DFT results

Task: estimate the r2SCAN-D4//ωB97X-D3(BJ) result for the gas-phase dissociative ionization e⁻ + Me-amd → CH3NC(CH3)N + CH3⁺ + 2 e⁻ (parent molecule: the neutral radical of the N,N'-dimethylacetamidinato ligand) (remark: not checked against measurements).
Answer: reaction threshold energy from thermochemistry at 0 K 13.05 eV

Q: What does B2GP-PLYP-D3(BJ)//ωB97X-D3(BJ) give for the gas-phase dissociative ionization e⁻ + TaF4(OtBu) → TaF3(OtBu) + F⁺ + 2 e⁻ (remark: not checked against measurements)?
A: The reaction threshold energy from thermochemistry at 0 K is 23.50 eV.

Task: estimate the r2SCAN-D4//ωB97X-D3(BJ) result for dissociative electron ionisation of an isolated TaBr2 molecule into TaBr⁺, atomic bromine and 2 outgoing electrons (remark: not checked against measurements; a ground state's spin is unsure).
Answer: reaction threshold energy from thermochemistry at 0 K 11.87 eV

Task: estimate the B2GP-PLYP-D3(BJ)//ωB97X-D3(BJ) result for the electron-induced loss of a singly charged chlorine cation from gas-phase BCl3(NH3) leaving neutral BCl2(NH3) and 2 free electrons (remark: not checked against measurements).
Answer: reaction threshold energy from thermochemistry at 0 K 17.81 eV

Task: estimate the ωB97M-V//ωB97X-D3(BJ) result for the gas-phase dissociative electron attachment e⁻ + SiH3(dmp) → SiH2(dmp) + H⁻ (dmp: 3-dimethylaminopropyl) (remark: not checked against measurements).
Answer: reaction threshold energy from thermochemistry at 0 K 3.12 eV

Q: What does ωB97M-V//ωB97X-D3(BJ) give for the gas-phase dissociative electron attachment e⁻ + SiMe2(vinyl) → SiMe2⁻ + C2H3 (remark: not checked against measurements)?
A: The reaction threshold energy from thermochemistry at 0 K is 2.67 eV.

Q: What does r2SCAN-D4//ωB97X-D3(BJ) give for ion-pair dissociation of gaseous Mo(NH3) into Mo⁻ and NH3⁺ by electron impact (remark: not checked against measurements; a ground state's spin is unsure)?
A: The reaction threshold energy from thermochemistry at 0 K is 9.83 eV.

Task: estimate the PBE0-D3(BJ)//ωB97X-D3(BJ) result for the gas-phase ion-pair formation e⁻ + AlCl2(SMe) → AlCl(SMe)⁺ + Cl⁻ + e⁻ (remark: not checked against measurements).
Answer: reaction threshold energy from thermochemistry at 0 K 8.67 eV

Task: estimate the B2GP-PLYP-D3(BJ)//ωB97X-D3(BJ) result for the gas-phase dissociative electron attachment e⁻ + PI2 → PI + I⁻ (remark: not checked against measurements).
Answer: reaction threshold energy from thermochemistry at 0 K -0.91 eV

Task: estimate the B2GP-PLYP-D3(BJ)//ωB97X-D3(BJ) result for the gas-phase dissociative ionization e⁻ + HfCl(NH2)2 → HfCl(NH2) + NH2⁺ + 2 e⁻ (remark: not checked against measurements; the spin-orbit correction may lower a closed shell slightly too much).
Answer: reaction threshold energy from thermochemistry at 0 K 15.51 eV

Task: estimate the B2GP-PLYP-D3(BJ)//ωB97X-D3(BJ) result for the gas-phase ion-pair formation e⁻ + Re(NMe2) → Re⁺ + NMe2⁻ + e⁻ (remark: not checked against measurements).
Answer: reaction threshold energy from thermochemistry at 0 K 9.71 eV

Q: What does ωB97M-V//ωB97X-D3(BJ) give for the electron-induced ion-pair dissociation of gaseous Ga(GeH3)Cl2 into GeH3⁺ and GaCl2⁻ (remark: not checked against measurements)?
A: The reaction threshold energy from thermochemistry at 0 K is 7.57 eV.

Task: estimate the ωB97M-V//ωB97X-D3(BJ) result for the H-loss channel forming SnHBr2⁻ in DEA to gaseous SnH2Br2 (remark: not checked against measurements).
Answer: reaction threshold energy from thermochemistry at 0 K -0.31 eV

Q: What does ωB97M-V//ωB97X-D3(BJ) give for the gas-phase dissociative ionization e⁻ + Rh(Me-amd) → Rh⁺ + Me-amd + 2 e⁻ (Me-amd: N,N'-dimethylacetamidinato) (remark: not checked against measurements; a ground state's spin is unsure; an atom's spin-orbit lowering may be too small)?
A: The reaction threshold energy from thermochemistry at 0 K is 10.12 eV.

Q: What does PBE0-D3(BJ)//ωB97X-D3(BJ) give for dissociative electron ionisation of an isolated RuCl2(CO) molecule into RuCl(CO)⁺, atomic chlorine and 2 outgoing electrons (remark: not checked against measurements)?
A: The reaction threshold energy from thermochemistry at 0 K is 11.98 eV.

Task: estimate the B2GP-PLYP-D3(BJ)//ωB97X-D3(BJ) result for neutral loss of CO on electron ionization of gaseous Mo(CO)3 (products: Mo(CO)2⁺ + CO + 2 e⁻) (remark: not checked against measurements).
Answer: reaction threshold energy from thermochemistry at 0 K 9.89 eV

Q: What does ωB97M-V//ωB97X-D3(BJ) give for the gas-phase ion-pair formation e⁻ + Ni(PMe3) → Ni⁻ + PMe3⁺ + e⁻ (remark: not checked against measurements; unsure, as CCSD(T) disagrees; the double hybrid and the other functionals disagree; a ground state's spin is unsure)?
A: The reaction threshold energy from thermochemistry at 0 K is 7.82 eV.

Task: estimate the r2SCAN-D4//ωB97X-D3(BJ) result for the gas-phase dissociative electron attachment e⁻ + MePO3H2 → CH2P(O)(OH)2 + H⁻ (parent molecule: methylphosphonic acid) (remark: not checked against measurements).
Answer: reaction threshold energy from thermochemistry at 0 K 3.52 eV

Q: What does PBE0-D3(BJ)//ωB97X-D3(BJ) give for the gas-phase dissociative ionization e⁻ + GeHF → GeF + H⁺ + 2 e⁻ (remark: not checked against measurements)?
A: The reaction threshold energy from thermochemistry at 0 K is 16.35 eV.

Q: What does r2SCAN-D4//ωB97X-D3(BJ) give for dissociative electron attachment to gas-phase SiH2FI yielding I⁻ and SiH2F (remark: not checked against measurements)?
A: The reaction threshold energy from thermochemistry at 0 K is 0.21 eV.

Task: estimate the ωB97M-V//ωB97X-D3(BJ) result for dissociative electron attachment to gas-phase SiH3OO yielding O⁻ and SiH3O (parent molecule: silylperoxyl radical) (remark: not checked against measurements).
Answer: reaction threshold energy from thermochemistry at 0 K 1.22 eV

Task: estimate the ωB97M-V//ωB97X-D3(BJ) result for the gas-phase dissociative electron attachment e⁻ + Mo(cod)(CO) → Mo(CO)⁻ + cod (cod: 1,5-cyclooctadiene) (remark: not checked against measurements; a ground state's spin is unsure; spin-contaminated).
Answer: reaction threshold energy from thermochemistry at 0 K 1.80 eV

Task: estimate the r2SCAN-D4//ωB97X-D3(BJ) result for the gas-phase dissociative ionization e⁻ + Zr(MeCp)Me(OMe) → Zr(MeCp)(OMe)⁺ + CH3 + 2 e⁻ (remark: not checked against measurements).
Answer: reaction threshold energy from thermochemistry at 0 K 8.49 eV

Task: estimate the PBE0-D3(BJ)//ωB97X-D3(BJ) result for the electron-induced loss of a singly charged chlorine cation from gas-phase BF2Cl leaving neutral BF2 and 2 free electrons (remark: not checked against measurements).
Answer: reaction threshold energy from thermochemistry at 0 K 18.13 eV